Calculated properties

| Crystal | Case | Method | Remark | Result |
|---|---|---|---|---|
| O2 molecule at an interstitial site in amorphous InGaZnO with an In:Ga:Zn ratio of 2:1:2 | at a site beside a void where it rests at charge 0 as a triplet O2 molecule, with O bonded to Zn at 2.35 Å, and O bonded to In at 2.56 Å, Fermi level at the conduction band minimum, against O2 gas | DFT-r2SCAN | a learned potential made the glass; not checked against measurements, and a related check on crystals missed; without dispersion; one site in one model | formation energy (charge 0) 0.90 eV; formation energy (charge -1) 0.52 eV; formation energy (charge -2) 0.26 eV |
| ZrO2:Ca (Pca2₁, 3.12% cation-site substitution, 1.56% of O sites vacant for charge balance) | (001) film under 0% biaxial strain, one quasirandom Zr31CaO63 supercell, lowest of the unconstrained polarization-reversal paths found, 32 f.u. reversed | HSE06 on r2SCAN+rVV10 geometries | not checked against measurements | switching barrier 28.3 meV per formula unit |
| amorphous InGaZnO4 (a-InGaZnO4) | O atom (bonded to 2 In, 1 Ga and 1 Zn; 2.58 Å from the defect) at an O vacancy (charge 0; the missing O was bonded to 1 In, 2 Ga and 1 Zn; nearest metals In at 1.6 Å, Zn at 2.0 Å, Ga at 2.3 Å, Ga at 2.5 Å and Ga at 2.8 Å) | DFT-r2SCAN | not checked against measurements; a learned potential made the glass; with the core hole its sign may differ | initial-state O 1s binding-energy shift (relative to its element's mean in the defect-free film) 0.15 eV; initial-state O 1s binding-energy shift (relative to the same atom without the defect) 0.35 eV |
| H-passivated Ge(100)-2×1 surface made up of H–Ge–Ge–H dimers | gain peak (mostly the umbrella of CH3 bonded to N) in the infrared difference spectrum (after less before, reacting groups only, field normal to the surface, 20 cm-1 line width) of the step Ge-H* + Hf(NMe2)4 → Ge-Hf(NMe2)3* + HNMe2, supercell cross-section 1.3 nm² | r2SCAN+rVV10 | the product may have lower forms | harmonic wavenumber 1459 cm-1 |
| Si–O scission in Si(OH)3-OH(aq) by H3PO4 + H3O⁺ | 3 additional explicit water molecules, 1 M preassociated etchant, associative pathway | PBE0-D3(BJ)/SMD//B3LYP-D4 | this method missed its lab check | Gibbs energy barrier at 25 °C (largest rise from the reactants or any minimum reached first) 47.3 kJ/mol; log10 of the Eyring rate per bond in s⁻¹ (25 °C, 1 mol/L of preassociated etchant) 4.5 |
| reaction of AlF3 with SiH4 to form Al(SiH3)F2 and HF in the gas phase | - | PW6B95-D3(BJ)//ωB97X-D3(BJ) | not checked against measurements; the saddle lies below the separated products | activation enthalpy at 298 K (from separated reactants, singlet path) 152.3 kJ/mol |
| amorphous SiO2 with 4.1 OH/nm² | reaction O-H* + Ru(EtCp)(NC4H4) → O-Ru(NC4H4)* + EtCpH (Ru(EtCp)(NC4H4) = (ethylcyclopentadienyl)(pyrrolyl)ruthenium), simulation cell cross-section 1.45 nm² | r2SCAN+rVV10 | this method missed its lab check on barriers; a lower path may exist; one patch of a glass that a learned potential made; the adsorbed and transition states count from slightly different forms of the surface; the reference surface relaxed to a lower form; the slab has a lower form | activation barrier (from the adsorbed state) 1.91 eV |
| gaseous Zr(OEt)4 | name: tetraethoxozirconium | binary-encounter-Bethe (BEB) theory on Hartree-Fock orbitals with an ωB97M-V threshold | not checked against measurements; Hartree-Fock's electronic state may differ from DFT's | electron-impact ionization rate coefficient (Maxwellian electrons, kT = 2 eV) 5.7e-16 m³/s; electron-impact ionization rate coefficient (Maxwellian electrons, kT = 3 eV) 4.9e-15 m³/s; electron-impact ionization rate coefficient (Maxwellian electrons, kT = 5 eV) 3.4e-14 m³/s; electron-impact ionization rate coefficient (Maxwellian electrons, kT = 10 eV) 1.9e-13 m³/s |